hydroxylated m-HfO2(001) slab with 7.6 bridge-bonded OH per nm² of surface, Si atom (in Cl5Si2; bonded to 3 Cl and Si) of the adsorbed product of the step O-H* + Si2Cl6 → O-Si(SiCl3)Cl2* + HCl (SiCl3 = trichlorosilyl), surface coverage 0.95 nm⁻²
functional: HSE06 ΔSCF on r2SCAN+rVV10 geometries
remark: not checked against measurements; the product may have lower forms
ΔEB(Si 2p3/2) relative to Si coordinated by 3 Cl and one Si in Si2Cl6 gas: -2.07 eV

AlN (space group P6_3mc), ordered alloy formed by replacing 1 out of every 8 N atoms with Bi, wurtzite-type, uncharged Al8N7Bi cell in space group P3m1, [0001] tensile loading with all other stresses relaxed to zero
functional: PBEsol
true stress σ at a tensile strain of 1%: 2.98 GPa
true stress σ at a tensile strain of 2.5%: 7.25 GPa
true stress σ at a tensile strain of 5%: 13.6 GPa
true stress σ at a tensile strain of 7.5%: 18.5 GPa
true stress σ at a tensile strain of 8.8%: 19.8 GPa
true stress σ at a tensile strain of 9.4%: 20.3 GPa

the reaction Ti(C6H6)2* → Ti(C6H6)* + C6H6* on N/Ti-terminated TiN(100)
functional: RPBE//rev-vdW-DF2
remark: the path may rise further; only an estimate, as no saddle converged
apparent activation energy relative to the gas-phase reactant: 2.26 eV

Al2O3(0001) (α phase, clean surface), N atom (bonded to H, and to O and Al of the surface; donating an H bond to O) of intact adsorbed NH, surface coverage 0.73 nm⁻²
functional: PBEsol ΔSCF on r2SCAN+rVV10 geometries
remark: not checked against measurements; less sure, as electrons probably drifted into a level that the hole pulls down
N 1s core-level shift with respect to N bound to 3 H atoms in gaseous NH3: -1.84 eV